When a neutral Sb vacancy in orthorhombic Sb2Se3 [Pnma] (4c site (0.03, 0.25, 0.17), under Sb-rich conditions) is calculated with r2SCAN+rVV10, the formation energy is 2.21 eV.
We ran DFT (r2SCAN) on a neutral Si vacancy in chalcopyrite MgSiAs2 (Si-rich conditions) (remark: ends as As on Si's site beside a vacancy of As) and found that its formation energy is 2.66 eV.
We ran DFT (r2SCAN) on a neutral Ca vacancy in Ca3SbO6 [R-3] (Ca-rich conditions) and found that its formation energy is 7.15 eV.
When a neutral S vacancy in BaCrS2 [P4/nmm] (under S-rich growth conditions, 2a site at x = 0.75, y = 0.25, z = 0) is calculated with DFT (r2SCAN), the formation energy is 3.77 eV.